First-principles data

Crystal, Space group, System, Method, Result
NbCo2NiSi5, "P3m1, trigonal", +1% axial strain in the [1-100] direction, GFN1-xTB (tight binding), "energy relative to the unstrained cell 0.414 meV/atom; uniaxial stress, positive in tension 1.039 GPa"
Ni6Cu5Al, "Immm, orthorhombic", +2% axial strain in the [010] direction, PET-OMat-S (machine-learned potential), "energy relative to the unstrained cell 0.940 meV/atom; uniaxial stress, positive in tension 1.425 GPa"
AgInTeS, "I212121, orthorhombic", +1% axial strain in the [100] direction, PET-MAD-S 1.6+D3(BJ) (machine-learned potential), "energy relative to the unstrained cell 0.152 meV/atom; uniaxial stress, positive in tension 0.173 GPa"
β-indium(II) selenide, "P63/mmc, hexagonal", +1% axial strain in the [0001] direction, DFT-LDA, "energy relative to the unstrained cell 0.387 meV/atom; uniaxial stress, positive in tension 0.405 GPa"
Eu2MgZnAl6, C222, +3% biaxial strain in the (100) plane, PET-OMat-S (machine-learned potential), "energy relative to the unstrained cell 13.58 meV/atom; mean in-plane stress, positive in tension 3.214 GPa"
selenium monosulfide (SeS), "P1, triclinic", ε_biax = +3% in the (001) plane, PET-MAD-S 1.6+D3(BJ) (machine-learned potential), "energy relative to the unstrained cell 1.798 meV/atom; mean in-plane stress, positive in tension 0.330 GPa"
In7P3As3Sb, "Imm2, orthorhombic", shear strain of +3.38% between the [100] and [001] directions, DFT (PBEsol), energy relative to the unstrained cell 3.483 meV/atom; shear stress 1.187 GPa
Si2CGe, "Pmc21, orthorhombic", "-1.5% (100) biaxial strain, out-of-plane dimension fixed", GFN1-xTB (tight binding), "energy relative to the unstrained cell 7.267 meV/atom; mean in-plane stress, positive in tension -4.921 GPa"
CrVZrN3, "P3m1, trigonal", ε_biax = +0.75% in the (0001) plane, PET-OMat-S (machine-learned potential), "energy relative to the unstrained cell 0.964 meV/atom; mean in-plane stress, positive in tension 1.984 GPa"
KNbO3, P4mm, +1% biaxial strain in the (110) plane, DFT (PBEsol), "energy relative to the unstrained cell 1.712 meV/atom; mean in-plane stress, positive in tension 2.376 GPa"
Ti2Mo2CN, Imm2, -4.5% biaxial strain in the (100) plane, PET-MAD-S 1.6 (machine-learned potential), "energy relative to the unstrained cell 67.36 meV/atom; mean in-plane stress, positive in tension -21.08 GPa"
pyrite-type plumbic oxide, "Pa-3, cubic", "+1% (001) biaxial strain, out-of-plane dimension fixed", r2SCAN meta-GGA, "energy relative to the unstrained cell 2.359 meV/atom; mean in-plane stress, positive in tension 3.334 GPa"
ordered Si0.5Ge0.3Sn0.2, "Cm, monoclinic", -0.75% axial strain in the [001] direction, DFT (PBEsol), "energy relative to the unstrained cell 0.612 meV/atom; uniaxial stress, positive in tension -1.051 GPa"
ordered Ba1.5Ca0.5Ag2SeTeF2, "I4mm, tetragonal", ε_biax = +2.4% in the (001) plane, DFT (PBEsol), "energy relative to the unstrained cell 4.103 meV/atom; mean in-plane stress, positive in tension 1.195 GPa"
AgSbSe, "Pnma, orthorhombic", -0.8% axial strain in the [001] direction, SG4, "energy relative to the unstrained cell 0.129 meV/atom; uniaxial stress, positive in tension -0.182 GPa"
Li12As2BiP, Imm2, -3.6% uniaxial strain along [010], r2SCAN meta-GGA, "energy relative to the unstrained cell 7.565 meV/atom; uniaxial stress, positive in tension -3.742 GPa"
Li2Ba2BiSb, Imma, +1% biaxial strain in the (001) plane, DFT (PBEsol), "energy relative to the unstrained cell 1.005 meV/atom; mean in-plane stress, positive in tension 0.596 GPa"
Rb2FeF5, "P4/mmm, tetragonal", +3% axial strain in the [001] direction, PET-OMat-S (machine-learned potential), "energy relative to the unstrained cell 4.091 meV/atom; uniaxial stress, positive in tension 2.106 GPa"
Y3PdNiCuSi3, "P-6, hexagonal", ε_biax = +1.2% in the (0001) plane, CHGNet 0.3.0 (machine-learned potential), "energy relative to the unstrained cell 1.130 meV/atom; mean in-plane stress, positive in tension 0.686 GPa"
ruthenium tetraoxide (RuO4), "C2/c, monoclinic", "+2% (001) biaxial strain, out-of-plane dimension fixed", PET-MAD-S 1.6+D3(BJ) (machine-learned potential), "energy relative to the unstrained cell 1.239 meV/atom; mean in-plane stress, positive in tension 0.603 GPa"
LiCo2IO6, R3, +1.5% biaxial strain in the (10-10) plane, DFT (PBEsol), "energy relative to the unstrained cell 2.719 meV/atom; mean in-plane stress, positive in tension 3.246 GPa"
Sr4AgCu3, "Pmm2, orthorhombic", +1% axial strain in the [100] direction, CHGNet 0.3.0 (machine-learned potential), "energy relative to the unstrained cell 0.184 meV/atom; uniaxial stress, positive in tension 0.198 GPa"
Mo3S4, R-3, -2.25% uniaxial strain along [1-100], r2SCAN meta-GGA, "energy relative to the unstrained cell 2.516 meV/atom; uniaxial stress, positive in tension -1.723 GPa"
Sr3Ga2Cu2O5Se2, I4/mmm, "+1% uniaxial strain along [100], other dimensions held", BEEF-vdW, "energy relative to the unstrained cell 0.517 meV/atom; uniaxial stress, positive in tension 1.232 GPa"